First-principles data

DFT (PBEsol) gives monoclinic Ni3Si4 (001) (space group C2/m) (film thickness 9.0 Å) a surface energy σ of 1.8 J m-2. DFT (PBEsol) predicts that rhombohedral ordered Mg0.4Cd0.6Te (11-20) (space group R3m) (film thickness 9.2 Å) has a surface energy σ of 0.3 J m-2. hybrid DFT (HSE06) gives the (101) surface of HfZr2Zn3 (space group P4/mmm) (12.4 Å film) (remark: doubtful: it includes the strain energy of another functional's geometry) a surface energy σ of 2.0 J m-2. DFT-LDA predicts that orthorhombic ordered In0.6Ga0.4P (100) (space group Imm2) (film thickness 8.0 Å) (remark: doubtful: it includes the strain energy of another functional's geometry) has a surface energy σ of 0.9 J m-2. vdW-DF3-opt1 gives the (101) surface of Rh4Pt (space group I4/m) (9.7 Å film) (remark: doubtful: it includes the strain energy of another functional's geometry) a surface energy σ of 2.8 J m-2. DFT (r2SCAN) predicts that monoclinic Cu2SbTe3 (010) (space group Cc) (film thickness 22.0 Å) has a surface energy σ of 0.1 J m-2. r2SCAN+rVV10 predicts that tetragonal RhNi3Al4 (110) (space group P4/mmm) (film thickness 4.1 Å) has a surface energy σ of 2.1 J m-2. hybrid DFT (HSE06) gives orthorhombic NbW (110) (space group Amm2) (film thickness 7.8 Å) (remark: doubtful: it includes the strain energy of another functional's geometry) a surface energy σ of 3.3 J m-2. DFT (r2SCAN) gives monoclinic Ag4CuAl3 (110) (space group P2/m) (film thickness 7.4 Å) (remark: doubtful: the cells may differ in a second way, such as a distortion that only some of them made, so their differences needn't come from the stated change) a surface energy σ of 0.8 J m-2. r2SCAN+D3(BJ)-ATM predicts that orthorhombic LuPd2Si (100) (space group Pnma) (film thickness 10.7 Å) (remark: doubtful: it includes the strain energy of another functional's geometry) has a surface energy σ of 2.0 J m-2. DFT (r2SCAN) gives the (10-11) surface of RhPt4 (space group R-3m) (7.1 Å film) a surface energy σ of 2.1 J m-2. LDA+SOC gives monoclinic Fe3Si4 (010) (space group C2/m) (film thickness 3.6 Å) (remark: doubtful: it includes the strain energy of another functional's geometry) a surface energy σ of 2.3 J m-2. DFT (r2SCAN) gives orthorhombic Ta3Nb2Fe (100) (space group Cmmm) (film thickness 9.0 Å) a surface energy σ of 2.3 J m-2. DFT-LDA predicts that tetragonal Sc2NiAl (110) (space group P4/mmm) (film thickness 9.1 Å) (remark: doubtful: it includes the strain energy of another functional's geometry) has a surface energy σ of 1.6 J m-2. HISS+SOC gives cubic VMo (110) (space group Pm-3m) (film thickness 8.6 Å) (remark: doubtful: it includes the strain energy of another functional's geometry) a surface energy σ of 3.1 J m-2. MACE-MPA-0 (machine-learned potential) gives the (100) surface of ZnP2 (space group Pna21) (9.2 Å film) a surface energy σ of 0.6 J m-2.